{"formula": "S at the O site near the interface of a-HfO2 on ML MoS2", "case": "site in the amorphous HfO2 film, 1.2 Å off interface 1, CN = 3 (Hf)", "xc": "HISS", "remark": "one site in one model; includes a wider rearrangement of the stack; not converged with the cell's size; the same calculation in HSE06 missed its lab check", "Et − EV (+6/+5, ML MoS2) [eV]": 0.10, "Et − EV (+5/+4, ML MoS2) [eV]": 0.36, "Et − EV (+4/0, ML MoS2) [eV]": 1.30}
{"formula": "an O dangling bond (backed by one Si) near the interface of amorphous SiO2 on monolayer MoS2", "case": "0.8 Å into the amorphous SiO2 from interface 2", "xc": "TASK", "remark": "one site in one model; a metastable level in HSE06; includes a wider rearrangement of the stack; the same calculation in HSE06 missed its lab check", "Et − EV (+1/0, ML MoS2) [eV]": 0.51, "Et − EV (0/-1, ML MoS2) [eV]": 0.44}